First-principles data

crystal	case	functional	remark	adsorption energy before reaction (negative if bound) [eV]	reaction energy from separated reactants to separated products [eV]	product-complex energy relative to the separated reactants (products adsorbed, not yet desorbed) [eV]	energy required to desorb the gaseous product [eV]
α-cristobalite SiO2(101) with 4.9 single silanols per nm²	reaction O-H* + Cu(hfac)2 → O-Cu(hfac)* + Hhfac (first ligand exchange), 1.63 nm² cell	ωB97M-V//r2SCAN+rVV10	not checked against measurements	-1.38	0.32	-0.61	0.94